First-principles data

With DFT-r2SCAN, we obtain for interstitially incorporated Y in amorphous Al2O3 (net charge +3, Fermi energy at midgap, cell average over ground-state sites) (remark: not checked against measurements; a learned potential made the glass; the glass settled further in some cells) a solution energy (against bulk Y) of -3.71 eV and a solution energy (against a free Y atom) of -7.82 eV.

Calculations on one NO molecule in phosphosilicate glass (PSG) with P:Si = 1:8 (Si32P4O74 model) (guest in the most stable position of one cell, its centre 2.73 Å from the nearest atom of the empty glass, nearest guest–host pair N–O at 2.63 Å) with PBE0-D3(BJ) on r2SCAN+rVV10 geometries (remark: not checked against measurements; the glass is a bond-switching model; the search can miss sites where the gas takes an electron or reacts) yield a solution energy (from the free gas, negative if bound) of -0.23 eV.

With RPBE on rescaled r2SCAN geometries, we obtain for C bound to the Ni vacancy in Ni3Al [Pm-3m] (C with 5 Ni neighbors, incl. vacancy formation, μ_C from diamond, μ_Ni from pure Ni) (remark: not checked against measurements; run without spin, though r2SCAN would give the crystal moments) a solution energy (without zero-point energy) of 1.05 eV.

Calculations on interstitially incorporated La in amorphous La2O3 (net charge +3, Fermi energy at midgap, cell average over ground-state sites) with r2SCAN+rVV10 on r2SCAN geometries (remark: not checked against measurements; a learned potential made the glass; the glass settled further in some cells) yield a solution energy (against bulk La) of -5.74 eV and a solution energy (against a free La atom) of -9.96 eV.

Calculations on interstitially incorporated Ru in amorphous ZrO2 (net charge +2, Fermi energy at midgap, cell average over ground-state sites) with HSE06 on r2SCAN geometries (remark: not checked against measurements; a learned potential made the glass) yield a solution energy (against a free Ru atom) of -4.55 eV.

With rev-vdW-DF2 on r2SCAN+rVV10 geometries, we obtain for one He atom in Si22C22O33H66 supercell representing low-k OSG (SiCOH) with one terminal methyl per Si (guest in the most stable position of one cell, its centre 2.59 Å from the nearest atom of the empty glass, nearest guest–host pair He–H at 2.62 Å) (remark: not checked against measurements; the glass is a bond-switching model) a solution energy (from the free gas, negative if bound) of -0.05 eV.

Calculations on a W substitutional on Al (W_Al) in NiAl [Pm-3m] (element-rich limits at μ_i = μ_i(pure element) or where a vacancy formation energy reaches zero, other compounds neglected) with PBEsol on r2SCAN geometries (remark: not checked against measurements) yield a solution energy (Ni-rich, W from bulk W) of 0.99 eV and a solution energy (Al-rich, W from bulk W) of 2.11 eV.

With HSE06 on r2SCAN geometries, we obtain for one additional Li atom in an amorphous borosilicate network with four B atoms per 15 Si atoms (net charge +1, Fermi energy at midgap, cell average over ground-state sites) (remark: not checked against measurements; the glass is a bond-switching model) a solution energy (against a free Li atom) of -3.47 eV.

With DFT-r2SCAN, we obtain for N in an interstitial position (N_i) in CuAl2 [I4/mcm] (N absorbed from N2 gas into its preferred site, coordinated to 4 Al) (remark: not checked against measurements) a solution energy (without zero-point energy) of -1.46 eV and a solution energy (with zero-point energy) of -1.44 eV.

Calculations on B in an interstitial position (B_i) in Cu [Fm-3m] (energetically preferred site, surrounded by 6 Cu, B chemical potential set by rhombohedral α-B) with r2SCAN+rVV10 on rescaled r2SCAN geometries (remark: the same calculation in r2SCAN missed its lab check on heats of solution) yield a solution energy (without zero-point energy) of 1.76 eV.

Calculations on O bound to a monovacancy in Ag [Fm-3m] (O adjacent to 4 Ag, relative to the vacancy-free host and O2 gas) with RPBE on rescaled r2SCAN geometries (remark: not checked against measurements) yield a solution energy (without zero-point energy) of 0.79 eV and a solution energy (with zero-point energy from r2SCAN) of 0.78 eV.

With DFT-r2SCAN, we obtain for a Hf substitutional on Ti (Hf_Ti) in TiAl3 [I4/mmm] (remark: not checked against measurements) a solution energy (against bulk Hf and bulk Ti) of 0.14 eV.

Calculations on Si on Ta's site in Ta2C [P-3m1] (rich limits set by the pure elements or spontaneous vacancies, ignoring other compounds) with optB86b-vdW on r2SCAN geometries (remark: not checked against measurements) yield a solution energy (Ta-rich, Si from bulk Si) of 2.90 eV and a solution energy (C-rich, Si from bulk Si) of 1.90 eV.

With RPBE on r2SCAN geometries, we obtain for Zn on Si's site in TaSi2 [P6222] (remark: not checked against measurements) a solution energy (against bulk Zn and bulk Si) of 0.65 eV.

With RPBE on r2SCAN geometries, we obtain for Pt on N's site in HfN [Fm-3m] (remark: not checked against measurements) a solution energy (against bulk Pt and N2) of 5.29 eV.

With r2SCAN+rVV10 on r2SCAN geometries, we obtain for a single Mg interstitial in amorphous sp² BN (charge 0 e, most stable site in each amorphous cell, cell-averaged) (remark: not checked against measurements; the glass is a bond-switching model; the glass settled further in some cells) a solution energy (against bulk Mg) of -1.83 eV and a solution energy (against a free Mg atom) of -3.65 eV.